crystal, symmetry, case, functional, remark, result
AuCu9Ga2, P3m1, -0.8% biaxial strain in the (0001) plane, DFT-PBE, doubtful, N(E) within ~0.4 eV of EF 0.322 states/eV per atom
MoIrCoNi, Pmmm, -, SevenNet-l3i5 (machine-learned potential), -, volume per atom 12.8 Å³ per atom
Mg2ZnSSe2, I-4m2, -, PBEsol0, -, calculated minimum direct energy gap 3.613 eV
MoVSe4, -, "sheet, on the lattice of MoVS4", DFT (LDA), -, N(E) within ~0.2 eV of EF 0.625 states/eV per atom
ZrSnSe4, -, "two-dimensional (2D) nanosheet, +4.8% uniaxial strain in its plane, at right angles to a shortest lattice vector, other dimensions held", DFT (LDA), -, calculated band-gap energy 0.00 eV
Ta3VO10, Amm2, -1.6% biaxial strain in the (001) plane, DFT-PBEsol, doubtful, electron effective mass 1.45 mₑ
CrMn2Ni3P3, Amm2, -, DFT-PBEsol, -, net magnetization 0.73 μ_B/atom
Mg3Cd3Sb4, P-42m, at 1.5 GPa, DFT-PBEsol, -, lattice parameter a 6.606 Å; c 6.453 Å; crystal density 5.290 g/cm3; average nearest-neighbor distance 2.828 Å; minimum first-shell distance around Sb 2.812 Å; longest Sb–neighbour distance in the first coordination sphere 2.866 Å